DFT results

## low-density a-InGaZnO4 (ρ = 5.53 g/cm³), O atom (of a hydroxyl; neighbours Ga at 1.86 Å (which has 4 O), Ga at 1.90 Å (4 O); H at 1.033 Å; 1.03 Å from the defect) at interstitial H (charge +1; as a hydroxyl; nearest metals Ga at 2.3 Å, Ga at 2.3 Å, Zn at 2.5 Å, In at 2.9 Å and In at 3.0 Å), 1 eV broadening, energy scale calibrated to ZnO's measured peak
LAK with a full core hole on r2SCAN geometries results
remark: not checked against measurements; a learned potential made the glass; includes a lasting rearrangement of the glass
absorption cross-section at the only O K-edge peak: 1.37 Mb

## a-InGaZnO (In:Ga:Zn = 2:1:2), mean spectrum of 8 random O atoms, defect-free, quenched sample 1, 1 eV broadening, energy scale calibrated to ZnO's measured peak
LAK with a full core hole on r2SCAN geometries results
remark: not checked against measurements; a learned potential made the glass
absorption cross-section at the only O K-edge peak: 0.93 Mb

## amorphous In-Zn-O with In:Zn = 1:3, O atom (neighbours Zn at 1.87 Å (which has 3 O), Zn at 2.00 Å (5 O), Zn at 2.01 Å (4 O), In at 2.26 Å (6 O); 3.16 Å from the defect) at an O vacancy (charge 0; the missing O was bonded to 1 In and 3 Zn; nearest metals Zn at 1.7 Å, Zn at 1.8 Å, In at 2.0 Å, Zn at 2.4 Å and In at 3.3 Å), 1 eV broadening, energy scale calibrated to ZnO's measured peak
LAK with a full core hole on r2SCAN geometries results
remark: not checked against measurements; a learned potential made the glass
maximum cross-section σ_max of the 1st of 3 O K-edge absorption peaks: 1.06 Mb
σ_abs at O K-edge peak 2 of 3: 0.67 Mb
maximum cross-section of the 3rd of 3 peaks in the O K-edge absorption spectrum: 0.67 Mb

## a-InGaZnO (In:Ga:Zn = 4:1:1), O atom (neighbours Ga at 1.97 Å (which has 5 O), Zn at 2.12 Å (5 O), In at 2.19 Å (5 O), In at 2.23 Å (6 O)), defect-free, quenched sample 4, 1 eV broadening, energy scale calibrated to ZnO's measured peak
r2SCAN with half a core hole results
remark: not checked against measurements; a learned potential made the glass
maximum cross-section σ_max of the 1st of 4 O K-edge absorption peaks: 0.69 Mb
σ_abs at O K-edge peak 2 of 4: 0.97 Mb
maximum cross-section of the 3rd of 4 peaks in the O K-edge absorption spectrum: 1.03 Mb
photoabsorption cross-section σ at O K-edge peak 4 of 4: 0.50 Mb